Within MACE-MPA-0 (machine-learned potential), SnSb2Te4 [R-3m] (remark: doubtful: it includes the strain energy of another functional's geometry) is found to have an E$_f$ of -0.2 eV/atom. Measurements on it find a formation enthalpy of -143.6 kJ/mol (298 K, EMF measurements).
A tungsten atom occupying a niobium lattice site (W$_\text{Nb}$) in NbMoB$_4$ [P6/mmm, no. 191] (1 out of 4) was studied in PBEsol, where its a equals 3.060 Å, its c equals 6.504 Å, its average bond length at the dopant site (12 nearest neighbors) equals 2.403 Å and its change in average atomic volume equals -0.561 %.
Within HSE06@PBE, a (11$\bar{2}$0)-oriented surface of sodium yttrium sulfide [R$\bar{3}$m, no. 166] (5.9 Å thick) is found to have an electron affinity (EA) of 2.3 eV.
A 2D sheet of ordered PtSe$_{0.5}$S$_{1.5}$ was studied in PBEsol (remark: doubtful: the cell and its end members may not have kept one structure), where its mixing enthalpy ΔH$_{mix}$ with respect to PtS$_2$ and PtSe$_2$ in the same 2D structure equals 6.344 meV atom⁻¹.
A (010)-oriented surface of VW$_3$Si$_8$ [Immm, no. 71] (3.9 Å thick) was studied in PBE, where its surface energy γ equals 2.3 J/m2.
Within vdW-DF-C09, a (111)-oriented surface of IrSi$_2$ [Fm$\bar{3}$m, no. 225] (13.1 Å thick) is found to have a density of states N(E) averaged over approximately E$_F$ ± 0.2 eV of 0.458 states/eV per atom.
A 2D sheet of MoReS$_4$ [Cm, no. 8] (1-layer) was studied in PBE+D3(BJ), where its energy of cleavage equals 0.6 J/m2.
Ge substituting for Ga in Ga4AsN3 [P-43m] (1 in 16) was studied in PET-OMat-S (machine-learned potential), where its ΔE$_{sub}$ equals 0.8 eV.